Simulation summary

The adsorbed product of the step AlMe3 → AlMe2* + Me* on bare MgO(100) (coverage 0.71 per nm²) was studied in r²SCAN on r²SCAN+rVV10 geometries (remark: the product may have lower forms), where its ΔE_vac (adsorbate-covered minus adsorbate-free surface) equals 0.98 eV.
Within r²SCAN on r²SCAN+rVV10 geometries, reacted HCl (split into Cl (on La) and H (on O)) on hexagonal La2O3(0001) hydroxylated to 10.0 OH groups/nm² (at a coverage of 0.83/nm²) (remark: one of several forms of this termination; the surface is metastable, as it has a lower form; other products may be lower) is found to have a ΔE_vac (adsorbate-covered minus adsorbate-free surface) of 0.77 eV.
Within r²SCAN on r²SCAN+rVV10 geometries, reacted Mo(CO)6 (split into C5MoO5 (on Ge and Si) and CO (on Si)) on clean p(2×2)-reconstructed Si0.5Ge0.5(100) surface with asymmetric dimers (at a coverage of 0.82/nm²) (remark: one random arrangement of the alloy; other products may be lower) is found to have a ΔE_vac (adsorbate-covered minus adsorbate-free surface) of 0.04 eV.
Within r²SCAN on r²SCAN+rVV10 geometries, reacted HBr (split into Br (with no bond to the surface) and H (on N)) on (10-10)-oriented β-Si3N4 with surface concentrations of 4.5 × 10¹⁴ NH2/cm² and 4.5 × 10¹⁴ NH/cm² (at a coverage of 0.76/nm²) (remark: other products may be lower) is found to have a ΔE_vac (adsorbate-covered minus adsorbate-free surface) of 0.51 eV.
Reacted B2H6 (split into B2H5 (on O) and H (on Ga)) on bare β-Ga2O3 (010) surface (at a coverage of 0.73/nm²) was studied in r²SCAN on r²SCAN+rVV10 geometries (remark: the surface is metastable, as it has a lower form; other products may be lower), where its ΔE_vac (adsorbate-covered minus adsorbate-free surface) equals -0.13 eV.
Within r²SCAN on r²SCAN+rVV10 geometries, reacted N2O (turned into CH3N2O (with CH3 from the slab, on Si)) on Si(111)–CH3 (one Si–CH3 bond on each surface Si) (at a coverage of 0.87/nm²) (remark: other products may be lower) is found to have a ΔE_vac (adsorbate-covered minus adsorbate-free surface) of -0.01 eV.
Intact adsorbed NH3 on bare (101) surface of anatase TiO2 (at a coverage of 0.86/nm²) was studied in r²SCAN on r²SCAN+rVV10 geometries, where its ΔE_vac (adsorbate-covered minus adsorbate-free surface) equals -0.78 eV.
Reacted SiBr4 (split into Br3Si (on Hf and O) and Br (on Hf)) on monoclinic HfO2(-111) hydroxylated to 2.3 bridged and 2.3 terminal OH groups/nm² (at a coverage of 0.76/nm²) was studied in r²SCAN on r²SCAN+rVV10 geometries (remark: other products may be lower), where its ΔE_vac (adsorbate-covered minus adsorbate-free surface) equals 0.76 eV.
The adsorbed product of the step O-Ta(NMe2)4* + H → O-Ta(NMe2)3(NMeCH2)* + H2 (earlier: Ta(NMe2)5 binds at O-H and loses NMe2 as HNMe2) on α-cristobalite SiO2(101) with 4.9 single silanols per nm² (coverage 0.61 per nm²) was studied in r²SCAN on r²SCAN+rVV10 geometries (remark: the product may have lower forms), where its ΔE_vac (adsorbate-covered minus adsorbate-free surface) equals -0.79 eV.
Within r²SCAN on r²SCAN+rVV10 geometries, the adsorbed product of the step H2S → SH* + H* (H2S dissociates at a bond to H) on bare Ge(100), with buckled dimers (p(2×2)) (coverage 0.78 per nm²) (remark: the product may have lower forms) is found to have a ΔE_vac (adsorbate-covered minus adsorbate-free surface) of 0.10 eV.
The adsorbed product of the step O-H* + AlMe2(OiPr) → O-AlMe(OiPr)* + CH4 on hydroxylated wurtzite ZnO(0001), with 5.6 bridging OH per nm² (coverage 0.92 per nm²) was studied in r²SCAN on r²SCAN+rVV10 geometries (remark: the slab has an unscreened polarization field; the product may have lower forms), where its ΔE_vac (adsorbate-covered minus adsorbate-free surface) equals 1.23 eV.
Reacted SiMe3(NMe2) (turned into C5H16NSi (with H from the slab, with no bond to the surface)) on amorphous Ta2O5 with 4.7 OH per nm² (coverage 0.79 per nm²) was studied in r²SCAN on r²SCAN+rVV10 geometries (remark: one small patch, and a learned potential made the glass; the surface is metastable, as it has a lower form; other products may be lower), where its ΔE_vac (adsorbate-covered minus adsorbate-free surface) equals -0.81 eV.
Within r²SCAN on r²SCAN+rVV10 geometries, reacted MoF6 (split into F5Mo (on O and Sn) and F (on Sn)) on bare (110) surface of rutile SnO2 (at a coverage of 0.78/nm²) (remark: other products may be lower) is found to have a ΔE_vac (adsorbate-covered minus adsorbate-free surface) of 0.11 eV.